Computed values

* tetragonal Ce₂Rh₂Tl (space group P4/mbm): r²SCAN ρλ along the worst axis 21.4 ×10⁻¹⁶ Ω m²
* monoclinic Ag₂Cl₇Zn₂ (space group C2/m): r2SCAN+rVV10 m* of holes at 19° from the normal to (001) 1.9 m₀, hole effective mass along the b axis 8.1 m₀, hole effective mass at 19° from the a axis 9.1 m₀
* monoclinic C₁₁H₁₈Cl₃N₃O₃ (space group Pc): r2SCAN+rVV10 average volume of carbon atoms by Bader partitioning 7.2 Å³, average volume of hydrogen atoms by Bader partitioning 5.5 Å³, average volume of oxygen atoms by Bader partitioning 17.4 Å³, average volume of nitrogen atoms by Bader partitioning 13.0 Å³, average volume of chlorine atoms by Bader partitioning 30.6 Å³
* rhombohedral Ca₂LuO₆Sb (space group R3̄): r²SCAN theoretical band-gap energy 4.42 eV
* monoclinic Ba₂F₈Nb (space group Cm): HSE theoretical band-gap energy 2.30 eV
* hexagonal Ni₂Sn (space group P6₃/mmc): r²SCAN N(EF) with SOC 0.60 per eV per atom
* triclinic Na₄PuO₄(OH)₃·2H₂O (space group P1̄): r²SCAN magnetization M 0.05 μB per atom
* monoclinic Ca₂PdSb (space group P2₁/m): r2SCAN+rVV10 formation energy per atom -0.90 eV atom⁻¹
* monoclinic Li₃S₆ScY₂ (space group C2/m): r²SCAN electric field gradient Vzz at Y 1.29 ×10²¹ V/m², asymmetry parameter η of the Y EFG tensor 0.07, electric field gradient Vzz at Sc -0.094 ×10²¹ V/m², asymmetry parameter η of the Sc EFG tensor 0.87, magnitude of CQ(Sc) 0.502 MHz, Sc NQR frequency ν_NQR (highest line) 0.099 MHz
* cubic Bi₄Sn₃ (space group P4̄3m): r2SCAN+rVV10 shifted to the HSE06 gap long-wavelength index of refraction 4.92, electronic dielectric constant 24.2, index of refraction n for 589 nm light 4.42, photon energy at which the direct absorption coefficient reaches 1 μm⁻¹ 0.46 eV, theoretical absorption threshold measured from the band-gap energy 0.21 eV, photon energy at which the direct absorption coefficient reaches 10 μm⁻¹ 1.21 eV
* monoclinic C₁₈H₁₂N₆O₄Zn (space group C2): r2SCAN+rVV10 average partial charge on zinc by Bader partitioning 1.33 e, average partial charge on carbon by Bader partitioning 0.45 e, average partial charge on oxygen by Bader partitioning -1.26 e, average partial charge on nitrogen by Bader partitioning -1.00 e, average partial charge on hydrogen by Bader partitioning 0.13 e
* hexagonal C₂GaMo₂Ti (space group P6₃/mmc): r²SCAN perceptual lightness L* 75, CIE a* 3, CIE b* -2, colour coordinate C* (CIELAB) 3
* La6CoIn (space group C2/m): r²SCAN volume per atom 33.0 Å^3/atom
* triclinic Cr₂O₁₄P₄Sr (space group P1̄): r2SCAN+U electric field gradient Vzz at Sr 10.7 ×10²¹ V/m², asymmetry parameter η of the Sr EFG tensor 0.88, magnitude of CQ(Sr) 78.6 MHz, Sr NQR frequency ν_NQR (highest line) 12.2 MHz
* Ag2CuF4 (space group C2/m): HSE theoretical direct gap Eg^dir 2.58 eV
* hexagonal HfMn₄Ta (space group P6̄m2): r²SCAN absolute value of the spin moment μS at the Hf site (SOC included) 0.16 μ_B
* tetragonal Am₂BeO₇Si₂ (space group P4̄2₁m): r2SCAN shifted to the HSE06 gap long-wavelength index of refraction 2.01, electronic dielectric constant 4.03, index of refraction n for 589 nm light 2.17, optical birefringence (λ → ∞) 0.081, birefringence at 589 nm 0.180, photon energy at which the direct absorption coefficient reaches 1 μm⁻¹ 1.84 eV
* cubic CoMoO₆Ra₂ (space group Fm3̄m): r2SCAN+U electric field gradient Vzz at Mo -0.079 ×10²¹ V/m², asymmetry parameter η of the Mo EFG tensor 0.76, magnitude of CQ(Mo) 0.042 MHz, Mo NQR frequency ν_NQR (highest line) 0.012 MHz, electric field gradient Vzz at O 3.59 ×10²¹ V/m², asymmetry parameter η of the O EFG tensor 0.08
* orthorhombic OPb₂Se (space group Pnma): r²SCAN average partial charge on lead by Bader partitioning 1.07 e, average partial charge on oxygen by Bader partitioning -1.24 e, average partial charge on selenium by Bader partitioning -0.90 e
* orthorhombic BeCoO₆Si₂ (space group Ibam): r2SCAN+U magnitude of CQ(Co) 90.9 MHz, Co NQR frequency ν_NQR (highest line) 19.5 MHz, electric field gradient Vzz at Si -1.50 ×10²¹ V/m², asymmetry parameter η of the Si EFG tensor 0.85
* hexagonal CuS₇SiY₃ (space group P6₃): r²SCAN energy spacing of the two uppermost valence bands 0.00 eV
* K5AgO2Se (space group P4/mmm): r2SCAN+rVV10 dNN(Ag–O) 2.00 Å, dNN(K–O) 2.58 Å, dNN(K–Se) 3.45 Å
* Mg8Pd2Sn3 (space group Cmmm): r²SCAN perceptual lightness L* 86, CIE a* 0.00, CIE b* 2, colour coordinate C* (CIELAB) 2
* La2IrPd3Al4 (space group P-4m2): r²SCAN volume-normalized absorption cross section of a small nanosphere in water (400–700 nm) 26 μm²/μm³, volume-normalized absorption cross section of a small nanosphere in water (700–1350 nm) 5.4 μm²/μm³